Calculated properties

[DFT (PBEsol)] orthorhombic KAcCl4 in Imma: average electron effective mass = 0.86 m_0
[B3LYP] trigonal PbBeZnSe3 in P3m1: calculated band gap = 1.25 eV